Calculated properties

rhombohedral CrTi$_2$NbN$_4$ in #160, neutral nitrogen self-interstitial, 32-atom cell, chemical potentials of the pure elements
functional: r2SCAN+rVV10
remark: doubtful: it includes the strain energy of another functional's geometry
E$_f$: 4.9 eV

tetragonal Hf$_2$RuSi$_2$ in #127, neutral ruthenium antisite on the silicon site, 30-atom cell, chemical potentials of the pure elements
functional: MACE-MPA-0 (machine-learned potential)
E$_f$: 1.6 eV